Simulation summary

r2SCAN, from the optical spectrum gives KPt2 in Fd-3m an intraband plasma frequency of 5.10 eV.
r2SCAN+rVV10, from the optical spectrum predicts that SrInN in P4/nmm has an intraband plasma frequency of 3.84 eV.
r2SCAN, from the optical spectrum predicts that Rh5CdZnIn37 in P4 (wavelength: 633, thickness: 10) has an intraband plasma frequency of 3.01 eV.
r2SCAN, from the optical spectrum predicts that LiZnGa in Pnma has an intraband plasma frequency of 5.92 eV.
r2SCAN, from the optical spectrum predicts that ThOs2SiC in Cmcm has an intraband plasma frequency of 3.01 eV.
r2SCAN, from the optical spectrum gives Ca2ZnGa3 in P6/mmm an intraband plasma frequency of 5.13 eV.
r2SCAN, from the optical spectrum predicts that Li2MgGe in Fm-3m has an intraband plasma frequency of 4.21 eV.
r2SCAN+rVV10, from the optical spectrum predicts that TaNBr in Pmmn has an intraband plasma frequency of 3.82 eV.
PBE, from the optical spectrum predicts that Ba2Zn3Se in R-3m (wavelength: 633, thickness: 10) has an intraband plasma frequency of 4.06 eV.
PBEsol, from the optical spectrum predicts that MgPd4PtSe in P4/mmm (wavelength: 633, thickness: 10) has an intraband plasma frequency of 3.17 eV.
r2SCAN, from the optical spectrum gives K2BaMgPt in P4/nmm an intraband plasma frequency of 2.94 eV.
r2SCAN, from the optical spectrum gives CsNb9Se18 in P-3m1 (wavelength: 555, thickness: 200) an intraband plasma frequency of 1.23 eV.
r2SCAN, from the optical spectrum gives Ba3N in P63/mcm (wavelength: 633, thickness: 10) an intraband plasma frequency of 2.61 eV.
r2SCAN+rVV10, from the optical spectrum predicts that Hg9Se in R-3m has an intraband plasma frequency of 5.26 eV.
r2SCAN, from the optical spectrum gives Mg3V2Al18 in Fd-3m an intraband plasma frequency of 2.49 eV.
r2SCAN, from the optical spectrum predicts that CaIn2Pb in P4/mmm has an intraband plasma frequency of 7.85 eV.
r2SCAN, from the optical spectrum predicts that Sc2RuHg in P4/mmm has an intraband plasma frequency of 5.38 eV.
PBEsol, from the optical spectrum predicts that Mg2AlSi3 in P4/mmm (wavelength: 250, thickness: 10) has an intraband plasma frequency of 10.10 eV.
r2SCAN+rVV10, from the optical spectrum predicts that beta-brass (CuZn) in Pm-3m has an intraband plasma frequency of 9.91 eV.
r2SCAN, from the optical spectrum predicts that SrCd4 in Imma has an intraband plasma frequency of 5.44 eV.
r2SCAN, from the optical spectrum gives Ca2Pt2Cd in Immm an intraband plasma frequency of 5.05 eV.
PBEsol, from the optical spectrum predicts that CaIn2Te in P4/mmm (wavelength: 633, thickness: 10) has an intraband plasma frequency of 5.01 eV.
r2SCAN, from the optical spectrum predicts that CaIn7Sn in P3m1 has an intraband plasma frequency of 5.32 eV.
r2SCAN, from the optical spectrum gives KGa2Sn2 in I4/mmm an intraband plasma frequency of 5.82 eV.
r2SCAN+rVV10, from the optical spectrum gives K3Re2P4 in Cm an intraband plasma frequency of 1.88 eV.
r2SCAN, from the optical spectrum predicts that NbSiP in P4/nmm has an intraband plasma frequency of 2.68 eV.
r2SCAN+rVV10, from the optical spectrum gives Li2PbBi in Fm-3m an intraband plasma frequency of 8.64 eV.
r2SCAN+rVV10, from the optical spectrum predicts that RbW4S8 in P-1 (wavelength: 633, thickness: 10) has an intraband plasma frequency of 1.58 eV.
r2SCAN, from the optical spectrum predicts that Li4MgGa in P6/mmm has an intraband plasma frequency of 5.39 eV.
r2SCAN, from the optical spectrum gives SrRu2Sb2 in I4/mmm an intraband plasma frequency of 3.42 eV.
r2SCAN+rVV10, from the optical spectrum gives Hg9O2 in C2/m an intraband plasma frequency of 3.86 eV.
r2SCAN, from the optical spectrum gives BiSb in I4mm an intraband plasma frequency of 9.20 eV.